tetragonal YZrBi (P4/nmm) / SevenNet-0 (machine-learned potential) / G<sub>VRH</sub> 16.74 GPa / polycrystalline Young's modulus (Hill) 46.47 GPa / C<sub>11</sub> 85.21 GPa / C<sub>12</sub> 73.50 GPa / C<sub>13</sub> 54.69 GPa / C<sub>33</sub> 88.49 GPa